pekovite (SrSi2B2O8) was studied in DFT-r2SCAN, where its average linear coefficient of thermal expansion (CTE) at 1000 K equals 7.0 ×10⁻⁶ K⁻¹ and its average linear coefficient of thermal expansion (CTE) at 1300 K equals 7.2 ×10⁻⁶ K⁻¹.
Ga2CuAsTe2 (No. 119) was studied in r²SCAN+rVV10, where its average linear coefficient of thermal expansion (CTE) at 100 K equals 4.5 ×10⁻⁶ K⁻¹, its average linear coefficient of thermal expansion (CTE) at 200 K equals 7.2 ×10⁻⁶ K⁻¹, its average linear coefficient of thermal expansion (CTE) at room temperature equals 8.0 ×10⁻⁶ K⁻¹, its average linear coefficient of thermal expansion (CTE) at 400 K equals 8.2 ×10⁻⁶ K⁻¹, its average linear coefficient of thermal expansion (CTE) at 500 K equals 8.4 ×10⁻⁶ K⁻¹ and its average linear coefficient of thermal expansion (CTE) at 700 K equals 8.5 ×10⁻⁶ K⁻¹.
Within r²SCAN+U, Mn3Ba4O10 (No. 64) is found to have an average linear coefficient of thermal expansion (CTE) at 1000 K of 12.9 ×10⁻⁶ K⁻¹.
orthorhombic ZrSrO3 (No. 62) was studied in DFT-r2SCAN, where its average linear coefficient of thermal expansion (CTE) at 1000 K equals 9.6 ×10⁻⁶ K⁻¹ and its average linear coefficient of thermal expansion (CTE) at 1300 K equals 9.7 ×10⁻⁶ K⁻¹.